First-principles data

Compound & System & Method & Remark & Result \\
\hline
a-La2Si2O7 & one N2 molecule, at the TS, bottleneck of one cell, d(center–nearest atom) = 1.74 Å in the unperturbed host, guest–host d_min = 2.43 Å for N···O & r2SCAN+rVV10 & a learned potential made the glass; bonds of the glass change; what the saddle joins is unconfirmed; a lower path may be missing; the top is approximate, as no saddle converged & Bader charge q_mol of the molecule -0.11 e; molecular bond length 1.114 Å; Δr_max of the host atoms 1.30 Å; deformation energy of the glass 1.39 eV \\
a-La2Hf2O7 & one H2O molecule, lowest-energy interstitial site of one cell, centre 2.39 Å from the nearest pristine host atom, shortest contact with the host H···O 1.41 Å, static configuration & r2SCAN+rVV10 & a learned potential made the glass; for the intact gas, which may also react with the glass; a lower site may be missing & Bader charge q_mol of the molecule -0.07 e; r_max (longest bond in the molecule) 1.060 Å; Δr_max of the host atoms 0.30 Å; deformation energy of the glass 0.47 eV \\
a-GeO2 & one N2 molecule, at one cell's bottleneck, in a ring of 8 Ge and 8 O atoms, centred 2.1 Å from the nearest atom of the undisturbed glass, closest contact N to O 2.56 Å, at the transition state & r2SCAN+rVV10 & a learned potential made the glass; the top is approximate, as no saddle converged & Bader charge q_mol of the molecule -0.01 e; molecular bond length 1.111 Å; Δr_max of the host atoms 0.54 Å; deformation energy of the glass 0.37 eV \\
a-Sc2O3 & one N2 molecule, at one cell's bottleneck, in a ring of 4 Sc and 4 O atoms, centred 0.56 Å from the nearest atom of the undisturbed glass, closest contact N to Sc 2.19 Å, at the transition state & r2SCAN+rVV10 & a learned potential made the glass; bonds of the glass change; for the intact gas, which may also react with the glass; a lower path may be missing & Bader charge q_mol of the molecule -0.24 e; molecular bond length 1.123 Å; Δr_max of the host atoms 2.01 Å; deformation energy of the glass 2.69 eV; residual strain energy after gas removal 0.20 eV \\